Simulation summary

## rhombohedral K3La3O8Pu (R-3m)
HSE06 results
calculated bandgap energy: 3.1 eV

## cubic MnO6Sr2Ti (Pm-3m)
HSE06 results
largest sphere-integrated Mn moment magnitude: 2.59 μ_B

## monoclinic MoPt8V2 (C2/m)
r²SCAN results
N(E_F): 0.71 per eV per atom

## triclinic Cl5HfHg2 (P-1)
r²SCAN+rVV10 results
reflection dip wavelength λ_dip: 580 nm
R at the reflectance dip: 12 %

## tetragonal AuPt9Zr2 (P4/mmm)
r²SCAN results
L* value: 84
CIE a*: -5
b* coordinate in CIELAB colour space: 5
C*: 7

## trigonal Cl6Cs2NaRu (P-3m1)
r²SCAN+rVV10 results
hole effective mass m_h* in the (001) plane: 5.4 mₑ

## monoclinic Cd2Cs3KSn2 (Pm)
r²SCAN + spin-orbit coupling results
band gap E_g including spin-orbit coupling (r2SCAN): 0.51 eV

## monoclinic Br12CdCu5 (C2/m)
r²SCAN+U+rVV10 results
V_zz at the Cd nucleus: 12.5 ×10²¹ V/m²
EFG asymmetry (Cd): 0.11